CH3C(CH2)N adsorbate on W(110) / rev-vdW-DF2 / shortest adsorbate-to-substrate C–W bond distance: 2.22 Å / shortest adsorbate-to-substrate H–W bond distance: 2.06 Å / shortest adsorbate-to-substrate N–W bond distance: 2.07 Å / longest C–H bond in the adsorbed species: 1.16 Å / longest intra-adsorbate C-C bond length: 1.50 Å / d(C–N) in the adsorbate: 1.40 Å
zinc-blende SiGe (F-43m), vacancy of Ge next to a vacancy of Si, an ordered alloy, charge +1, spin 1/2, about Cs symmetry, nucleus: Si with 4 Ge at 2.39 to 2.43 Å, 3.92 Å from the atom with the most spin, mean of 2 alike / r2SCAN on HSE06 geometries / spin-up minus spin-down electron count in the atom's Voronoi cell: 0.012 electrons
thermal atomic layer deposition of ruthenium on Ru(0001) with ruthenium acetylacetonate (Ru(acac)3) followed by NH3 and then H2, doses: 10 Pa for 2 s then 100 Pa for 10 s then 100 Pa for 10 s, with 5 s purges, acac: acetylacetonate / a mean-field microkinetic model on rev-vdW-DF2 (worse than guessing on published processes) (remark: this model missed its lab check; the model has no sink for the precursor's carbon, so any that stays limits growth; no growth of Ru, with solid C favoured; that may be false, as this functional puts deposition too far uphill; not yet steady) / net growth per cycle of ruthenium at a deposition temperature of 100 °C: 0.0070 atoms/nm²
gas-phase dissociative ionization e⁻ + BH2(NEt2) → BH2 + NEt2⁺ (rearranged) + 2 e⁻ / r2SCAN-D4//ωB97X-D3(BJ) (remark: not checked against measurements) / thermochemical threshold E_th(0 K): 10.51 eV
the reaction SiBr2CH3* → CH3* + SiBr2* on Si/Ti-terminated C54-TiSi2(131) (axes a < b < c) / RPBE//rev-vdW-DF2 (remark: only an estimate, as no saddle converged; a reactant or product has no intact minimum) / activation energy (E_a) relative to the adsorbed reactant state: 1.41 eV
β-Si3N4(0001) with 6.0 NH2/nm² and 6.0 NH/nm², band of the N-H stretch of NH bonded to two Si (the lower in wavenumber of 2 such; one mode per cell) at the reacting site after the step N-H* + Hf(OMe)4 → N-Hf(OMe)3* + MeOH, 1.5 nm² surface cell / rev-vdW-DF2 (remark: not checked against measurements; the product may have lower forms) / integrated IR absorption intensity per cell, polarised along the surface normal: 11 km/mol
layered hexagonal (held flat) ZnO with uncompensated vacancies on 2.08% of the O sites, fully relaxed Zn48O47 supercell / r2SCAN+rVV10 / average Bader charge per Zn atom: 1.28 e / average Bader charge per O atom: -1.31 e
silicon (Si), substitutional tantalum impurity (Ta_{Si}), q = -1, S = 1, ~T_d / r2SCAN on HSE06 geometries / total spin-up minus spin-down population of the Si atoms: 0.87 electrons / total spin-up minus spin-down population of the Ta atoms: 1.12 electrons
F-decorated N dangling bond at an Si–N–Si site close to the Si3N4-on-Si(001) interface, 0.6 Å into the a-Si3N4 from interface 2 / r2SCAN (remark: one site in one model; the site was built around H, so may be tight; a lower structure may be missing; not checked against measurements) / energy change on passivation, with atoms exchanged with F2 molecules and the Fermi level at the centre of the silicon band gap (negative if energy is released): 0.52 eV / energy change on passivation by HF, giving off 1/2 H2, with the Fermi level at the centre of the silicon band gap (negative if energy is released): 3.33 eV
RuAl (Pm-3m), under a constant hydrostatic tension of 2 GPa, in tension along [111], other stresses relaxed, stress and strain counted from the hydrostatic state / r2SCAN (remark: run without spin, though a magnetic state lies lower at the highest stress) / tensile stress (true) at 1% extension: 3.10 GPa / tensile stress (true) at 2.5% extension: 7.19 GPa / tensile stress (true) at 5% extension: 12.8 GPa / tensile stress (true) at 7.5% extension: 17.1 GPa / tensile stress (true) at 10% extension: 20.2 GPa / tensile stress (true) at 12.5% extension: 22.2 GPa
amorphous InGaZnO4 (cooled at 270 K/ps), O atom (bonded to 1 In, 1 Ga and 2 Zn at 1.85 to 2.41 Å), defect-free, quenched sample 8 / LAK on r2SCAN geometries (remark: such values missed their lab check; a learned potential made the glass) / nuclear quadrupole coupling constant C_Q of ¹⁷O: -2.32 MHz
V_O defect in the interface region of a-HfO2 on a-In2O3, a-In2O3 side, 6.5 Å from interface 2, site with 4 In nearest neighbors / HSE06 (remark: one site in one model) / net spin magnetic moment in charge state +1: 1 Bohr magnetons / shortest In···In separation across the vacancy, charge state +1: 3.21 Å / largest Hirshfeld atomic magnetic moment, on In, in charge state +1: 0.26 Bohr magnetons
H-transfer step from adsorbed NHNH to the Mo(111) surface, NHNH* → NHN* + H* / optB88-vdW//rev-vdW-DF2 (remark: the same calculation in rev-vdW-DF2 missed its lab check) / activation energy (E_a) relative to the adsorbed reactant state: 0.76 eV / saddle-point energy with respect to the gaseous reactant: -2.24 eV
gaseous Zn(NEtMe), name: (ethylmethylamido)zinc / ωB97M-V//ωB97X-D3(BJ) / Zn 4s character of the excess-electron orbital in the relaxed anion: 66 % / N 2p character of the excess-electron orbital in the relaxed anion: 12 % / N 2s character of the excess-electron orbital in the relaxed anion: 6 % / excess-electron MO fraction outside the free atoms' occupied AO shells (optimized anion): 11 % / √⟨r²⟩ of the excess-electron orbital at the anion's equilibrium structure: 2.1 Å
coincidence interface of C54 TiSi2(001) with Si-terminated 3C-SiC(111), 3:7 commensurate surface cells, twist angle 10.7°, in-plane strains of 1.6% and 1% in SiC, axes chosen so that a < b < c / r2SCAN (remark: not checked against measurements; an idealized interface) / W_sep for cleavage within the TiSi2, interfacial TiSi2 layer left on the interface: 2.85 J/m²
pristine NiAl(110), N atom (bonded to 3 H, and to Al of the surface) of intact adsorbed NH3, adsorbed at a surface density of 1.08 × 10¹⁴ per cm² / r2SCAN ΔSCF on r2SCAN+rVV10 geometries (remark: not checked against measurements) / N 1s binding energy shift relative to N bonded to 3 H in gas-phase NH3, with the work function of the adsorbate-free surface added: -0.07 eV / initial-state N 1s binding energy shift (vs. N bound to 3 H in gaseous NH3, work function of the adsorbate-free surface added): 3.12 eV / core-hole screening part of ΔE_B(N 1s) relative to N coordinated by 3 H in NH3(g), with the adsorbate-free work function Φ added: -3.19 eV
adsorbate-free Rh (111) facet, surface Rh atom (bonded to 9 Rh, and to In of the adsorbate; level with the adsorbate-free surface's top heavy atom; one of 3 alike) beside reacted InMe3 (split into CH3In (on Rh) and 2 × CH3 (on Rh)), adsorbed at a surface density of 1.01 × 10¹⁴ per cm² / r2SCAN on r2SCAN+rVV10 geometries (remark: other products may be lower) / Bader charge on Rh in the ground state: -0.19 e / QTAIM charge of Rh in the presence of the core hole, including the hole's charge: -0.28 e / difference between the highest and lowest initial-state Rh 3d5/2 shifts of like atoms: 0.09 eV
the reaction Al(CH3)ClI* → Al(CH3)I* + Cl* on Al-terminated θ-CuAl2(001) / optB88-vdW//rev-vdW-DF2 (remark: the same calculation in rev-vdW-DF2 missed its lab check) / activation energy (E_a) relative to the adsorbed reactant state: 0.36 eV / saddle-point energy with respect to the gaseous reactant: -1.55 eV
free-standing α-Al2O3(11-20) slab (corundum, R-3c) with 5 cation layers, Miller indices referred to a 4.8 × 4.8 × 13.0 Å cell, clean surface / r2SCAN+rVV10 (remark: not checked against measurements) / ⟨d_M–O⟩ for surface μ_2-O: 1.72 Å / average Bader charge on surface O atoms bonded to 2 cations: -1.62 e / ⟨d_M–O⟩ for surface μ_3-O: 1.84 Å / average Bader charge on surface O atoms bonded to 3 cations: -1.65 e / ⟨d_M–O⟩ for surface μ_4-O: 1.96 Å / average Bader charge on surface O atoms bonded to 4 cations: -1.68 e
amorphous In-Ga-Zn oxide (In:Ga:Zn = 2:1:1), O atom (bonded to 1 In and 2 Ga; 2.80 Å from the defect) at an O vacancy holding one H (charge -1; as H on metal; the missing O was bonded to 1 Ga and 2 Zn; nearest metals Zn at 1.6 Å, Ga at 1.6 Å, Zn at 2.2 Å, Zn at 2.6 Å and In at 3.3 Å) / LAK on r2SCAN geometries (remark: such values missed their lab check; a learned potential made the glass; the structure isn't a minimum in HSE06; it may ionize in a larger cell; metals trap two of the electrons, and in HSE06 such forms are almost never as stable as charge +1) / nuclear quadrupole coupling constant C_Q of ¹⁷O: 4.90 MHz
the reaction Hf(NH)I* → Hf(HI)N* on Hf/N-terminated HfN(100) / harmonic transition-state theory on optB88-vdW//rev-vdW-DF2 (remark: the same calculation in rev-vdW-DF2 missed its lab check on barriers; the program warned about an electronic state) / log10(k_1/s⁻¹), forward step, T = 200 °C: -21.1 / log10(k_1/s⁻¹), forward step, T = 300 °C: -15.0 / log10(k_1/s⁻¹), forward step, T = 400 °C: -10.7 / log10 k_b(300 °C) in s⁻¹, backward reaction: 10.5
amorphous SiOCN network in which 11% of the atoms are hydrogen (simulation cell Si40O40N18C10H14), reaction Si-N + NH3 → Si-NH2 + H-N of one molecule with one Si-N bond, at a representative 1.77 Å Si–N bond, attacked Si coordinated by 1 O, 2 N and 1 C, leaving N by 3 Si at 107° and 122° to the bond / r2SCAN+rVV10 (remark: this method missed its lab check on reaction energies; the glass is a bond-switching model; other bonds change too) / energy of reaction from the separated gas molecule and glass, negative when energetically favored: 1.41 eV
Br + Sr system (two neutral atoms in free space), lowest-lying state found, unrestricted orbitals / scalar-relativistic CCSD(T) (remark: unlike r2SCAN's) / N_α − N_β at R = 1.3 Å: 1
polar orthorhombic (Pca21) Hf0.5Zr0.5O2 with Ti on 18.8% of the cation sites, stress-free, one quasi-random Hf13Zr13Ti6O64 cell / r2SCAN+rVV10 / V per cation: 32.72 Å3 / ⟨δ_polar⟩ of the anions from fluorite sites: 0.265 Å